{"compound": "Li2CdSiSe4", "space_group": "I-4", "system": "+1.2% biaxial strain in the (001) plane", "method": "DFT (LDA)", "average electron effective mass [m₀]": 0.23}
{"compound": "orthorhombic BaO6PbSn2", "space_group": "Amm2, #38", "method": "PBE+D3(BJ)", "average electron effective mass [m₀]": 0.24}
{"compound": "orthorhombic Pb5S2Se2Te", "space_group": "Amm2, #38", "method": "DFT-PBE", "remark": "doubtful: the gap is so narrow that the bands may be inverted", "average electron effective mass [m₀]": 0.17}
{"compound": "monoclinic Al3As6Ga2In", "space_group": "Cm, #8", "method": "DFT-PBEsol", "average electron effective mass [m₀]": 0.06}